{"compound": "OsIr", "space_group": "R-3m", "method": "DFT-r2SCAN", "shear modulus μ [GPa]": 278, "modulus of elasticity in tension [GPa]": 678}
{"compound": "famatinite InGa3As4", "method": "DFT-HSE06", "theoretical band-gap energy [eV]": 1.08, "observed": "In0.25Ga0.75As (alloy, F-43m): band gap = 1.18 eV (film, strained on GaAs, optical measurement)"}
{"compound": "La2NiZn2", "space_group": "Cmcm", "method": "DFT-PBEsol", "volume per atom [Å³/atom]": 21.8}
{"compound": "Ti2Al3", "space_group": "C2/m", "method": "DFT-PBEsol", "volume per atom [Å³/atom]": 15.7}
{"compound": "NbMn2Co4Bi4", "space_group": "P4/mmm", "method": "DFT-r2SCAN", "bulk modulus B_0 [GPa]": 62}
{"compound": "PtSnGe", "space_group": "F-43m", "system": "temperature: 1200", "method": "PET-MAD, by classical dynamics at 300 K", "linear thermal expansion coefficient at 300 K from molecular dynamics with a universal interatomic potential [10⁻⁶/K]": 12.6}
{"compound": "discandium trisulfide (Sc2S3)", "space_group": "C2/m", "method": "r2SCAN+D4", "shear modulus μ [GPa]": 25, "modulus of elasticity in tension [GPa]": 63}
{"compound": "Ag20Ge10OS20", "space_group": "P-1", "method": "DFT-HSE06", "total magnetic moment per atom [μ_B/atom]": 0.00}